When Ag2BrCl in P4/mmm, tetragonal is calculated with GGA-PBE, the V/N is 23.5 Å3/atom. When In substituting for Al in TiTaAlC in P-3m1 (1 in 8) is calculated with GGA-PBEsol, the density of states N(E) averaged over approximately E_F ± 0.4 eV is 0.317 states/eV per atom. When CoPdAs in Pnma, orthorhombic is calculated with GGA-PBEsol (remark: doubtful: it includes the strain energy of another functional's geometry), the formation energy is -0.35 eV/atom. When a (111)-oriented surface of LuIn3 in Pm-3m, cubic (slab thickness = 10.3 Å) is calculated with PBE+D3 (remark: doubtful: it includes the strain energy of another functional's geometry), the specific surface energy is 0.91 J/m^2. We ran r²SCAN+rVV10 on a (110)-oriented surface of rock-salt AgCl (slab thickness = 21.2 Å) (remark: doubtful: it includes the strain energy of another functional's geometry) and found that its specific surface energy is 0.55 J/m^2. When NbWS3Se in C2/m, monoclinic is calculated with PBE+D3(BJ), the cell parameter a is 24.92 Å, the b lattice parameter is 3.258 Å, the c-axis lattice parameter is 5.646 Å, the calculated density is 6.710 g/cc, the mean nearest-neighbour distance is 2.441 Å and the cell angle beta (conventional cell) is 102.7 °. We ran r²SCAN+rVV10 on a two-dimensional crystal of 1T-TiSe2 (2-layer) and found that its density of states N(E) averaged over approximately E_F ± 0.2 eV is 0.231 states/eV per atom. When HfZrSiGeO8 in I-4 is calculated with DFT-LDA (remark: doubtful: it includes the strain energy of another functional's geometry), the enthalpy of mixing ΔH_mix from the I-4 end members HfZrGe2O8 and HfZrSi2O8 is 5.779 meV/atom.